hybrid DFT (HSE06) run on Na2Te4O9 in P-1 finished: formation energy = -1.18 eV/atom
DFT (r2SCAN) run on orthorhombic scandium gallium telluride (Sc₂GaTe) in Cmcm finished: formation energy = -1.02 eV/atom
DFT (r2SCAN) run on orthorhombic samarium indium sulfide (SmInS₃) in Pnma finished: formation energy = -1.52 eV/atom
DFT (r2SCAN) run on hexagonal Ca₆AuIn₂ intermetallic in P6̄2m finished: formation energy = -0.50 eV/atom
r2SCAN+U run on Ge2VO6 in C2/c finished: formation energy = -2.01 eV/atom
DFT (r2SCAN) run on tetragonal MnCo₅Al₄ intermetallic in P4/mmm finished: formation energy = -0.45 eV/atom
r2SCAN+rVV10 run on orthorhombic AgSbSe in Pnma finished: formation energy = -0.09 eV/atom
DFT (r2SCAN) run on CdAlSbS in R3m finished: formation energy = -0.58 eV/atom
r2SCAN+U run on monoclinic zirconium molybdenum oxide (ZrMoO₄) in P2/c finished: formation energy = -2.87 eV/atom
r2SCANh run on tetragonal Sn₈Cd₇Cu₁₆SrS₃₂ in I4̄2m finished: formation energy = -0.60 eV/atom
DFT (r2SCAN) run on rhombohedral Hf₃₂BC₃₂ in R3m, non-spin-polarized finished: formation energy = -1.02 eV/atom
optB86b-vdW run on ikunolite (Bi4S3) in R-3m finished: formation energy = -0.27 eV/atom
DFT (LDA) run on orthorhombic Mg₆Cu₂In intermetallic in Immm finished: formation energy = -0.09 eV/atom
OFR2 run on rhombohedral hafnium nitride (Hf₄N₃) in R3m finished: formation energy = -1.63 eV/atom
PBE0 run on monoclinic calcium nickel titanium fluoride (Ca₃NiTi₈F₄₀) in Cm finished: formation energy = -3.59 eV/atom
DFT (r2SCAN) run on tetragonal lanthanum gold aluminum germanide (LaAu₂AlGe) in P4/nmm finished: formation energy = -0.79 eV/atom
r2SCAN0 run on tetragonal zirconium silicate in I4₁/amd finished: formation energy = -3.51 eV/atom; vs measured: formation enthalpy -2033.4 kJ/mol (zircon, 298 K)
r2SCAN+rVV10 run on CrTi3Te8 in C2/m finished: formation energy = -0.71 eV/atom
r2SCAN+rVV10 run on Ba3HfTa4O15 in Pc finished: formation energy = -3.41 eV/atom
HSEsol run on Lu2ZrO5 in Cmcm finished: formation energy = -3.72 eV/atom
DFT (r2SCAN) run on tetragonal NbRh intermetallic in P4/mmm finished: formation energy = -0.45 eV/atom
DFT (r2SCAN) run on monoclinic yttrium copper sulfide (Y₅CuS₄) in C2/m finished: formation energy = -1.86 eV/atom
r2SCAN+rVV10 run on tetragonal Bi₂OSe₂ in P4/nmm finished: formation energy = -0.74 eV/atom
r2SCAN+rVV10 run on orthorhombic Sc₅Sb₄Te in Immm finished: formation energy = -1.19 eV/atom